First-principles data

Sn3Au3Ti2 in Imm2, orthorhombic was studied in DFT (r2SCAN), where its atomic volume equals 23.2 Å3/atom. Within hybrid DFT (HSE06), FeAgCs2F6 in Fm-3m, cubic is found to have a calculated smallest direct gap of 4.12 eV and a crystal density of 5.05 g/cm3. MnMg2H7 in Imm2, orthorhombic was studied in DFT (PBEsol), where its formation energy equals -0.24 eV atom⁻¹. RbBeSb in P63/mmc was studied in r2SCAN+rVV10, where its formation energy equals -0.33 eV atom⁻¹. Within DFT (r2SCAN), PbCdYb2 in Fm-3m, cubic is found to have a formation energy of -0.58 eV atom⁻¹. TaMgLiO4 in Imma, orthorhombic was studied in DFT (r2SCAN), where its magnetic moment equals 0.00 μB per atom. rhombohedral NbKO3 in R3m, rhombohedral was studied in DFT (r2SCAN), where its calculated smallest direct gap equals 3.65 eV. Within DFT (r2SCAN), AuCsO in Cmcm, orthorhombic is found to have a formation energy of -0.91 eV atom⁻¹. Within r2SCAN+rVV10, BaTl2Cl4 in P4/mmm, tetragonal is found to have a magnetic moment of 0.00 μB per atom. Within derived from G0W0 from HSE06, rock-salt MgSe in Fm-3m is found to have a one-shot GW bandgap correction ΔE_g on top of HSE06 of 1.04 eV. Within DFT (PBE), ReRb2N3 in Cmcm, orthorhombic is found to have an atomic volume of 23.1 Å3/atom. Within r2SCAN+U, InFeBa2O5 in Imma, orthorhombic is found to have a magnetic moment of 0.00 μB per atom. Within r2SCAN+rVV10, Cs2PbHgCl6 in P21/c is found to have a crystal density of 4.59 g/cm3, an E_hull (compound itself excluded from the hull) of 10 meV per atom and a cohesive energy of 2.99 eV atom⁻¹. Within hybrid DFT (HSE06), NbKS2 in P63/mmc, hexagonal is found to have a calculated band gap of 1.16 eV. RuNiLiO4 in Imma, orthorhombic was studied in r2SCAN+U, where its crystal density equals 5.15 g/cm3 and its D(E_F) equals 0.075 per eV per atom. Within r2SCAN+rVV10, HgAgI3 in Cc, monoclinic (non-spin-polarized) is found to have a crystal density of 6.14 g/cm3 and a cohesive energy of 1.95 eV atom⁻¹. Within DFT (r2SCAN), BaCu2Sb2 in P4/nmm is found to have a magnetic moment of 0.00 μB per atom. BaSnF4 in P4/nmm was studied in optB86b-vdW, where its formation energy equals -3.25 eV atom⁻¹. Within r2SCAN+U, CoCaCs2O4 in Pmn21, orthorhombic is found to have a crystal density of 4.53 g/cm3 and an E_hull (compound itself excluded from the hull) of 79 meV per atom. Within DFT (PBE), full-Heusler Co2ZrGa in Fm-3m is found to have a magnetic moment of 0.25 μB per atom. CoI2 in Pnnm, orthorhombic was studied in r2SCAN+U+rVV10, where its atomic volume equals 30.4 Å3/atom. AgSmSe2 in R-3m, rhombohedral was studied in r2SCAN+rVV10, where its crystal density equals 7.04 g/cm3 and its E_hull (compound itself excluded from the hull) equals 51 meV per atom. Within DFT (r2SCAN), IrSc2 in I4/mcm, tetragonal (remark: the magnetic order is undecided) is found to have a largest atomic magnetic moment of 0.10 Bohr magnetons, a net magnetization of 0.07 T, an absolute DOS spin polarization at E_F of 20 % and an E(lowest non-FM order) − E(FM) of 2 meV per magnetic atom. ClOF3 in Cm was studied in DFT (r2SCAN), where its formation energy equals -0.51 eV atom⁻¹. Within DFT (PBE), Al2NiCa in Cmcm, orthorhombic is found to have a formation energy of -0.48 eV atom⁻¹. AlKRb2P2 in Ibam, orthorhombic was studied in r2SCAN+rVV10, where its crystal density equals 2.79 g/cm3, its E_hull (compound itself excluded from the hull) equals -13 meV per atom and its cohesive energy equals 2.87 eV atom⁻¹. Within r2SCAN+rVV10, Ca2BrCl3 in Pn-3m, cubic is found to have a formation energy of -2.61 eV atom⁻¹. Within r2SCAN+rVV10, FeCs3S3 in C2/m, monoclinic is found to have a crystal density of 3.90 g/cm3, an E_hull (compound itself excluded from the hull) of -17 meV per atom and a cohesive energy of 3.58 eV atom⁻¹. Within r2SCAN+U, Fe2Ba3O7 in Cmce, orthorhombic is found to have an E(lowest non-FM order) − E(FM) of 1 meV per magnetic atom. Mg2SeS in I-42d, tetragonal was studied in HSEsol, where its calculated band gap equals 3.89 eV. Sc3OsBe3Si2 in P-62m was studied in DFT (r2SCAN), where its atomic volume equals 14.9 Å3/atom. Within hybrid DFT (HSE06), AuYO2 in R-3m, rhombohedral is found to have a magnetic moment of 0.00 μB per atom.